Simulation summary

MgCrSi4O10 (P4/ncc, #130) / PBEsol / maximum spin magnetic moment on a single atom 3.147 μB
ScNi2TaO6 (R3, #146) / MGGAC / maximum spin magnetic moment on a single atom 1.655 μB